Computed values

| Formula | Symmetry | Case | Functional | Remark | Result |
|---|---|---|---|---|---|
| pristine Co(0001) | - | ordered monolayer of the phosphonic acid C12H11O3P (R-PO(OH)2 → RPO3H* + ½ H2, R = biphenyl-4-yl), coverage 3.81 molecules nm⁻², 2 per surface cell | rev-vdW-DF2 | this kind of calculation missed its lab check; such tilts were far too large | avg. tail tilt vs. surface normal 17 ° |
| HfO2 (amorphous, surface OH: 6.7 nm⁻²) | - | band of the antisymmetric Si-C stretch of CH3 bonded to Si (mixed with the rock of CH3 bonded to Si; 2 modes per cell) at the reacting site after the step O-H* + SiMe3(NMe2) → O-SiMe3* + HNMe2, 1.2 nm² per periodic cell | DFT-PBEsol | such values missed their lab check in r2SCAN+rVV10; one small patch, and a learned potential made the glass; the product may have lower forms | mean harmonic wavenumber weighted by IR intensity 654 cm⁻¹ |
| α-cristobalite SiO2(101) surface with 4.9 single silanol groups per nm² | - | Cl atom (in Cl3HOTa; bonded to Ta; Cl-Ta 2.26 Å) of the adsorbed product of the step O-TaCl4* + H2O → O-TaCl3(OH)* + HCl (earlier: TaCl5 binds at O-H and loses Cl as HCl), 0.61 nm⁻² coverage | PBEsol ΔSCF on r2SCAN+rVV10 geometries | not checked against measurements; the product may have lower forms | Cl 2p3/2 core-electron binding-energy shift relative to molecular TaCl5 in the gas phase, Cl bound to Ta, mean over 5 atoms -0.50 eV |
| α-Al2O3(0001) (hydroxylated, bridging OH: 15.3 nm⁻²) | - | band of the bend of CH bonded to two C and Ru (the 6th highest in wavenumber of 7 such; one mode per cell) at the reacting site after the step Ru(chd)(CO)3 → Ru(chd)(CO)2* + CO (chd = 1,3-cyclohexadiene), 1.4 nm² per periodic cell | r2SCAN+rVV10 | not checked against measurements; the product may have lower forms | per-cell infrared absorption intensity for light polarized normal to the surface 0.8 km/mol |
| reaction Si2H6* → 2 SiH3* on Si-terminated C54-TiSi2(111) precovered with 5.9 I per nm² | - | slab cell with a surface area of 1.36 nm² | rev-vdW-DF2 | this method missed its lab check on clean surfaces' barriers; the surface itself rearranges; the layer has a lower arrangement that the search missed; the saddle has no imaginary mode on a rigid slab; the layer rearranges into a higher form than its reference, and a lower one may exist | reverse barrier height, Eb,rev, from products at infinite separation on the surface 1.74 eV |
| beta-Ga2O3 | No. 12 | S_O-Li_Ga pair, charge +2, at a 6-fold site of Ga and a 4-fold site of O, C1 but nearly Cs symmetry, local vibrational mode: the highest of 2 | DFT (r2SCAN) | - | proportion of the vibrational mode's kinetic energy carried by an O neighbour 1.59 Å away from the S of the defect (greater share of 2 such neighbours) 0.36; kinetic energy distribution (KED) fraction for the more weakly contributing of 2 O atoms located 1.59 Å from the defect S 0.30; mode kinetic energy fraction on the defect S 0.24 |
| peroxyacetic acid/HF oxidation of the Ge-Ge bond in GeH(GeH3)2-GeH3, a cluster model of germanium, in water | - | 3 extra explicit H2O, preassociated etchant at 1 mol/L, concerted oxidation | ωB97M-V/C-PCM//B3LYP-D4 | this method missed its lab check; probably too high, as this functional overestimates saddles with a long O-O bond | Gibbs free energy of activation from the separated reactants, 2 × Ge–O formed, Ge–Ge and O–O broken, H transferred, T = 25 °C 159.6 kJ/mol |
| amorphous In2O3 | - | O atom (bonded to 4 In; 3.82 Å from the defect) at interstitial H (charge +1; as a hydroxyl; nearest metals In at 2.7 Å, In at 2.7 Å, In at 2.7 Å, In at 3.2 Å and In at 3.8 Å) | DFT (r2SCAN) | not checked against measurements; a learned potential made the glass; the structure isn't a minimum in HSE06; without the cell's charged background, about 0.2 eV higher per unit of positive charge; with the core hole its sign may differ | O 1s XPS binding energy shift (initial-state approximation) referenced to the mean of all O sites in the defect-free film -0.04 eV; initial-state O 1s core-level binding energy shift relative to the same atom in the defect-free structure 0.20 eV |